monolayer of MoS<sub>2</sub> with S replaced by Cl at 2.9 per nm², recoil ejection of MoCl2 from the surface, collective outward surface-normal recoil of 13.12 eV on MoCl<sub>2</sub> with its co-shared ligands, 4 Mo-S and 4 Cl-Mo substrate bonds, Mo 1.90 Å below the highest atom, 1.40 nm² cell, 0 K, one trajectory by r²SCAN molecular dynamics → MoCl<sub>2</sub> kinetic energy perpendicular to the surface at 14.8 fs 10.30 eV, MoCl<sub>2</sub> kinetic energy perpendicular to the surface at 30.71 fs 6.84 eV, MoCl<sub>2</sub> kinetic energy perpendicular to the surface at 49.44 fs 5.07 eV, MoCl<sub>2</sub> kinetic energy perpendicular to the surface at 72.46 fs 4.14 eV, MoCl<sub>2</sub> kinetic energy perpendicular to the surface at 97.45 fs 3.09 eV, MoCl<sub>2</sub> kinetic energy perpendicular to the surface at 125.57 fs 2.17 eV